DFT results

NiCoW2Nb4 (R-3m)
functional: PBEsol
DOS near E_F (about ±0.2 eV): 0.882 states/eV per atom
spin polarization ratio near the Fermi energy: 17.43 %
maximum atom-resolved spin moment: 0.952 μB